r²SCAN run on tetragonal YIn2Sn (111) surface (P4/mmm) finished: work function Φ = 3.94 eV
r²SCAN run on Gd2Zn6Ge3 (P-62m), (10-10) surface finished: work function Φ = 3.73 eV
r²SCAN run on monoclinic Nb5Mo (10-1) surface (C2/m) finished: work function Φ = 3.77 eV
r²SCAN run on rhombohedral PtCu6 (10-10) surface (R-3m) finished: work function Φ = 4.80 eV
r²SCAN run on D019 Fe3Sn (0001) surface (P6_3/mmc) finished: work function Φ = 4.53 eV
r²SCAN run on monoclinic Ni8Si2P (010) surface (C2/m), no spin finished: work function Φ = 4.94 eV
r²SCAN run on cubic Na3Pd20P6 (111) surface (Fm-3m) finished: work function Φ = 4.59 eV
r2SCAN+rVV10 run on hexagonal Sc5Ge3 (0001) surface (P6_3/mcm) finished: work function Φ = 2.70 eV